{"formula": "hcp Ru (21-31) twin grain boundary with Ni solute atoms", "case": "substitutional at Ru site, 1.07 solute atoms/nm²", "xc": "r2SCAN meta-GGA", "nearest-neighbor Ni-Ru distance (shortest) [Å]": 2.36, "Bader charge q_B of the Ni impurity [e]": -0.02, "additional expansion perpendicular to the boundary plane vs. the clean boundary [Å]": -0.04}